## monoclinic HfO2 (P2_1/c, No. 14), Sn-C pair (Sn_Hf–C_O), charge +4, at a 3-fold site of O, C1 symmetry, local vibrational mode: the 2nd highest of 3
r²SCAN results
remark: its lab check passed, but had no case like this
isotope shift of the harmonic wavenumber (¹³C in place of ¹²C at the defect's C): -38.0 cm-1

## α-quartz SiO2, H-C pair (H_i–C_Si), charge -1, C1 symmetry, local vibrational mode: the 3rd highest of 6, a bend or wag of H across its bond to C
r²SCAN results
isotope shift of the harmonic wavenumber (¹³C in place of ¹²C at the defect's C): -2.9 cm-1
isotope shift of the harmonic wavenumber (¹⁸O in place of ¹⁶O at an O 1.40 Å from the defect's C): -3.4 cm-1

## wurtzite GaN (P63mc), Si on N's site, charge 0, Cs but nearly C3v symmetry, local vibrational mode: the 3rd highest of 3, in a phonon gap
r²SCAN results
remark: its lab check passed, but had no case like this
isotope shift of the harmonic wavenumber (³⁰Si in place of ²⁸Si at the defect's Si): -7.2 cm-1

## diamond cubic Si, Ni-C pair (Ni_i–C_Si), charge 0, Cs symmetry, local vibrational mode: the highest of 3 found about its light atoms
r²SCAN results
remark: further local modes may be missing
isotope shift of the harmonic wavenumber (¹³C in place of ¹²C at the defect's C): -19.5 cm-1

## bixbyite In2O3, Mo-C pair (Mo_In–C_O), charge +3, C1 symmetry, local vibrational mode: the 2nd highest of 2
r²SCAN results
remark: its lab check passed, but had no case like this
isotope shift of the harmonic wavenumber (¹³C in place of ¹²C at the defect's C): -14.3 cm-1

## α-Al2O3, interstitial H (H_i), charge -1, S6 symmetry, local vibrational mode: the highest of 2, an asymmetric Al-H-Al stretch
r²SCAN results
remark: rough, as the stretch pulls hard on its neighbours
isotope shift of the harmonic wavenumber (D in place of the defect's H): -626.4 cm-1
harmonic H/D wavenumber ratio (D in place of the defect's H): 1.399

## 3C-SiC (F-43m), interstitial N, 3C polytype, charge +2, C2v symmetry, local vibrational mode: the only one, mainly a stretch of C-N
r²SCAN results
isotope shift of the harmonic wavenumber (¹⁵N in place of ¹⁴N at the defect's N): -23.7 cm-1
isotope shift of the harmonic wavenumber (¹³C in place of ¹²C at a C 1.27 Å from the defect's N): -31.5 cm-1

## β-Si3N4 (P63/m), B on Si's site next to interstitial H, charge 0, C1 symmetry, local vibrational mode: the highest of 4, mainly a stretch of N-H
r²SCAN results
isotope shift of the harmonic wavenumber (D in place of the defect's H): -954.9 cm-1
harmonic H/D wavenumber ratio (D in place of the defect's H): 1.373
isotope shift of the harmonic wavenumber (¹⁵N in place of ¹⁴N at an N 1.01 Å from the defect's H): -6.9 cm-1

## HfZrO4 (Pc, No. 7), Si-C pair (Si_Hf–C_O), polar orthorhombic phase, Hf and Zr in alternate (001) planes, charge +4, at a 4-fold site of O, C1 symmetry, local vibrational mode: the 5th highest of 5
r²SCAN results
remark: its lab check passed, but had no case like this; may lie within the host's longitudinal optical band
isotope shift of the harmonic wavenumber (¹³C in place of ¹²C at the defect's C): -3.8 cm-1
isotope shift of the harmonic wavenumber (³⁰Si in place of ²⁸Si at the defect's Si): -1.2 cm-1
isotope shift of the harmonic wavenumber (¹⁸O in place of ¹⁶O at an O 1.68 Å from the defect's Si): -15.9 cm-1